DFT results

| Compound | Case | Functional | Remark | Result |
|---|---|---|---|---|
| Si substituting for Mo at the coincidence interface of tetragonal MoSi2(110) with Ru(0001) | one antisite atom per 1.24 nm², matched at 7:19 surface cells, rotated by 4.2°, Ru strained by 1.6% and 1.3% | DFT (r2SCAN) | not checked against measurements; an idealized interface, with no sites tried inside the Ru; a lower structure may exist; a lower, rearranged form isn't counted; the conductor would break within itself first | E_seg^FS, antisite from bulk MoSi2 to the MoSi2 fracture surface (negative = binding) -4.52 eV |
| Cu substituting for Si at the coincidence interface of tetragonal MoSi2(110) with Ti(0001) | one solute atom per 0.71 nm², matched at 4:9 surface cells, rotated by 0.1°, Ti strained by 2.8% and 2.5% | DFT (r2SCAN) | not checked against measurements; an idealized interface, with no sites tried inside the Ti; a lower structure may exist; a lower, rearranged form isn't counted; the conductor would break within itself first | E_seg^FS, substitutional solute from bulk MoSi2 to the MoSi2 fracture surface (negative = bound) -0.87 eV |
| C substituting for Si at the coincidence interface of tetragonal MoSi2(110) with TiN(001) | one solute atom per 1.06 nm², matched at 6:12 surface cells, rotated by 1.7°, TiN strained by 2.7% and -3.8% | DFT (r2SCAN) | not checked against measurements; an idealized interface, with no sites tried inside the TiN | surface segregation energy from a substitutional site in bulk MoSi2 to the TiN fracture surface (negative if favorable) -0.44 eV |